First-principles data

1. hydroxylated monoclinic HfO2(-111), with 2.3 terminal OH and 2.3 bridging OH per nm², C atom (bonded to 3 H and Si; one of 3 alike) of intact adsorbed SiMe3F, coverage 0.76 per nm²: r²SCAN ΔSCF on r²SCAN+rVV10 geometries (remark: not checked against measurements; at best metastable, as a reacted form is lower) core-level C 1s binding-energy shift (relative to C bonded to 3 H and Si in gaseous SiMe3F) -0.09 eV, initial-state part of the C 1s shift (relative to C bonded to 3 H and Si in gaseous SiMe3F) 0.73 eV, final-state (screening) part of the C 1s shift (relative to C bonded to 3 H and Si in gaseous SiMe3F) -0.82 eV
2. SiO2 on the {0001} faces of 4H-SiC (structural model 4), C atom (bonded to 1 F at 1.39 Å and 3 C at 1.55 to 1.64 Å; bonded to the added F; 1.0 Å into the 4H-SiC from the interface at the Si face (0001) of 4H-SiC) at a regular C-C bond with added 2 F (charge 0; 0.4 Å into the 4H-SiC from the interface at the Si face (0001) of 4H-SiC) in a stack: r²SCAN ΔSCF on HSE06 geometries (remark: atoms' shifts narrowly missed their lab check; one small model of the interface; a bond of the stack has broken; the named bond stays whole, and another breaks) ΔBE(C 1s) vs. the interior average of defect-free 4H-SiC 4.61 eV
3. hydroxylated (-111) surface of monoclinic ZrO2 with 4.5 bridging OH groups per nm², C atom (in C6H17N2OZr; bonded to 3 H and N; one of 2 alike) of the adsorbed product of the step O-Zr(NEtMe)3* + H2O → O-Zr(NEtMe)2(OH)* + HNEtMe (earlier: Zr(NEtMe)4 binds at O-H and loses NEtMe as HNEtMe), coverage 0.75 per nm²: r²SCAN ΔSCF on r²SCAN+rVV10 geometries (remark: not checked against measurements; the product may have lower forms) shift in C 1s binding energy from C bonded to 3 H and N in gas-phase Zr(NEtMe)4 (mean over 4 atoms) -0.61 eV, initial-state part of the C 1s shift (relative to C bonded to 3 H and N in gaseous Zr(NEtMe)4, a mean over 4 such atoms) 0.43 eV, final-state (screening) part of the C 1s shift (relative to C bonded to 3 H and N in gaseous Zr(NEtMe)4, a mean over 4 such atoms) -1.04 eV
4. clean (10-10)-oriented AlN surface, C atom (in C6H18HfN3; bonded to 3 H and N; C-N 1.48 Å; one of 5 alike) of the adsorbed product of the step Hf(NMe2)4 → Hf(NMe2)3* + NMe2*, coverage 1.08 per nm²: r²SCAN ΔSCF on r²SCAN+rVV10 geometries (remark: not checked against measurements; the product may have lower forms) core-level C 1s binding-energy shift relative to C bonded to 3 H and N in gaseous Hf(NMe2)4, a mean over 8 such atoms -0.07 eV, initial-state C 1s chemical shift relative to C bonded to 3 H and N in gaseous Hf(NMe2)4, averaged over 8 such sites 1.23 eV, C 1s core-level shift, final-state (screening) term, referenced to the average over 8 C bound to 3 H and N in gaseous TDMAH -1.30 eV